## the aqueous cleavage of the Si-Ge bond of Si(GeH3)2F-GeH3 (a cluster model of SiGe) by F⁻, 3 further explicit waters, etchant at 1 mol/L, associative path
ωB97M-V/SMD//B3LYP-D4 results
remark: this method missed its lab check; ωB97M-V's barriers for Ge and SiGe are far above those from measured etch rates
contribution of the gas-phase electronic energy to Δ‡G at T = 25 °C: -83.3 kJ/mol
continuum solvation term of the activation Gibbs energy ΔG‡ at 25 °C: 78.4 kJ/mol
zero-point correction to the Gibbs free energy barrier at 25 °C: -4.7 kJ/mol
thermal enthalpy contribution to ΔG‡ at 25 °C: -2.8 kJ/mol
entropy correction (-TΔS) to the Gibbs activation energy at 25 °C: 64.0 kJ/mol

## amorphous phase of In-Ga-Zn-O with 5:1:3 cation stoichiometry, O atom (neighbours In at 2.12 Å (which has 5 O), In at 2.13 Å (5 O), In at 2.28 Å (5 O), In at 2.45 Å (5 O); 2.85 Å from the defect) at an O vacancy (charge +1; the missing O was bonded to 2 In, 1 Ga and 1 Zn; nearest metals In at 2.1 Å, Zn at 2.3 Å, In at 2.6 Å, In at 3.2 Å and Ga at 3.2 Å)
r2SCAN meta-GGA results
remark: a learned potential made the glass; it may ionize in a larger cell; this form is never the stable one in HSE06
s contribution to the local spin moment in the PAW sphere: 0.007 electrons
n_p↑ − n_p↓ within the atomic PAW sphere: 0.032 electrons

## monoclinic ZrO2 (P21/c), Pt on Zr's site, charge -2, atom: Zr with 7 O at 1.96 to 2.30 Å, 4.1 Å from the defect
r2SCAN meta-GGA results
ground-state q_Bader(Zr): 2.63 e
Bader charge difference Δq of Zr (defective minus pristine crystal): -0.03 e

## 4H-SiC (P6₃mc), Re_{Si} center, lattice site of multiplicity 2 and Wyckoff letter b, bonded to 4 C, bond lengths averaging 1.89 Å
DD-RSH-CAM results
distance between Re and its nearest neighbor C in the +2 charge state: 1.92 Å
off-centre displacement of the Re atom at charge +2: 0.01 Å
distance between Re and its nearest neighbor C in the 0 charge state: 1.97 Å
off-centre displacement of the Re atom at charge 0: 0.05 Å
distance between Re and its nearest neighbor C in the -1 charge state: 2.01 Å
off-centre displacement of the Re atom at charge -1: 0.07 Å

## amorphous Si3N4 with 4.3 NH2 and 4.3 NH per nm², reaction N-H* + WCl5 → N-WCl4* + HCl, 1.16 nm² cell
HSE06-D3(BJ)//r²SCAN+rVV10 results
remark: not checked against measurements; its edge-sharing tetrahedra may be unusually reactive; one patch of a glass that a learned potential made; other bonds change too; the slab has a lower form
ΔE, separated reactants → adsorbed products: -2.51 eV
reaction energy between isolated reactants and isolated products: -2.43 eV
energy required to desorb the gaseous product: 0.09 eV

## diamond cubic Si (Fd-3m), C on Si's site, neutral
r²SCAN + T-matrix results
remark: not checked against measurements
frequency of resonant phonon scattering: 7.1 THz

## clean (110) facet of Mo, MoCl5 adsorbed on a full inhibitor layer of pivalic acid (bound by tBuCOOH → C5H9O* + O* + ½ H2; 2.6 per nm²), slab cell with a surface area of 1.54 nm²
optB88-vdW//r²SCAN+rVV10 results
remark: not checked against measurements; it binds more strongly between the inhibitors; the adsorbed precursor is ionized, so this holds only at about one per cell
molecular adsorption energy (negative if bound): -1.00 eV

## adsorbed SiH₄ on bare Ir(111), coverage 0.98 per nm², reacted: split into SiH (on Ir) and 3 × H (on Ir), 3 Si-H bonds opened
RPBE results
remark: the same calculation in r2SCAN+rVV10 missed its lab check
adsorption energy of the reacted state relative to the gas-phase molecule (negative if exothermic): -2.47 eV

## reaction Ru(CO)₃(OH₂)(g) → Ru(CO)₃(g) + H₂O(g)
r²SCAN-D4//ωB97X-D3(BJ) results
remark: not checked against measurements
bond dissociation energy (BDE) at 0 K: 1.02 eV

## amorphous Ga-Zn oxide (Ga:Zn = 5:1), Zn atom (bonded to 4 O; 3.69 Å from the defect) at interstitial H (charge -1; as H on metal; nearest metals Ga at 1.6 Å, Ga at 2.5 Å, Ga at 2.8 Å, Ga at 3.0 Å and Ga at 3.3 Å)
r2SCAN meta-GGA results
remark: not checked against measurements; a learned potential made the glass; usually not the lowest form at this charge; without the cell's charged background, about 0.2 eV higher per unit of positive charge; with the core hole its sign may differ
Zn 1s BE shift (initial state only) vs. mean Zn BE of the defect-free film: -0.27 eV
defect-induced initial-state shift in the Zn 1s binding energy of the same atom: -0.20 eV

## Ru(0001) with a quarter monolayer of atomic oxygen adsorbed at hcp hollows in a (2×2) arrangement, Si atom (in C2H6NSi; bonded to N, and to 3 Ru of the surface) of reacted SiH3(NMe2) (split into C2H7NSi (on Ru) and 2 × H (on Ru)), adsorbed at a surface density of 0.99 × 10¹⁴ per cm²
r²SCAN ΔSCF on r²SCAN+rVV10 geometries results
remark: its lab check passed, but had no case like this; other products may be lower
binding energy E_b of the silicon 2p3/2 level with respect to the Fermi energy after calibration to one experimental line: 99.78 eV

## H loss from C₂H₂* to give CHC* and H* on the N-terminated (101̄1) facet of epsilon-TaN
rev-vdW-DF2 results
remark: not checked against measurements
reaction energy E_rxn, non-interacting separate adsorbates: 0.04 eV

## monoclinic Ga₂O₃, Se_{O} center, defect charge 0, O site with CN = 3, host d(O–Ga) = 1.84–1.94 Å
r2SCAN meta-GGA results
remark: such values missed their lab check, which had only other elements
initial-state shift in Ga 2p core-electron binding energy (ΔCEBE) from its perfect-crystal value, for a single atom 2.3 Å from the defect center: 0.41 eV
initial-state Ga 2p BE shift vs. the perfect crystal (avg. of 2 atoms, 2.4 Å from defect center): 0.21 eV
initial-state Ga 2p BE shift vs. the perfect crystal (avg. of 2 atoms, 2.9 Å from defect center): 0.02 eV

## amorphous TiO2 with 4.1 OH per nm², reaction [C6H6N]* + MoCl5 → Cl* + [C6H6N]MoCl4 at a full inhibitor layer of aniline (bound by aniline + OH* → C6H6N* + H2O; 2.7 per nm²), less one molecule per cell,, 1.46 nm² cell, gas at 10 Pa
transition-state theory on r²SCAN+rVV10 results
remark: not checked against measurements; from a constrained structure, not a true saddle; in the adsorbed product the ligand only bridges to the surface; one patch of a glass that a learned potential made; the products lie above the transition state; the separated products may be too high; with estimated vibrations
log10 of the net rate per site in s⁻¹ at 250 °C, ignoring competing reactions: 4.1
log10 of the net rate per site in s⁻¹ at 400 °C, ignoring competing reactions: 4.1
log10 of the net rate per site in s⁻¹ at 550 °C, ignoring competing reactions: 4.0

## L21 AgAuZn₂
LAK results
remark: not checked against measurements
Fermi surface area (both spin channels included): 35.6 Å⁻²
Fermi velocity averaged over the Fermi surface: 15.1 ×10⁵ m/s
g(E_F), electronic density of states per atom at the Fermi level: 0.228 states/(eV atom)

## amorphous In-Ga-Zn oxide (In:Ga:Zn = 3:1:1), O atom (bonded to 1 In, 1 Ga and 2 Zn; to 2 In, 1 Ga and 1 Zn without the defect; 2.17 Å from the defect) at an O vacancy holding one H (charge +1; as H on metal; the missing O was bonded to 2 In and 1 Zn; nearest metals In at 1.8 Å, Zn at 1.9 Å, In at 2.1 Å, In at 3.3 Å and Zn at 3.4 Å)
r2SCAN meta-GGA results
remark: not checked against measurements; a learned potential made the glass; includes a lasting rearrangement of the glass; without the cell's charged background, about 0.2 eV higher per unit of positive charge; with the core hole its sign may differ
O 1s BE shift (initial state only) vs. mean O BE of the defect-free film: -0.45 eV
defect-induced initial-state shift in the O 1s binding energy of the same atom: -0.04 eV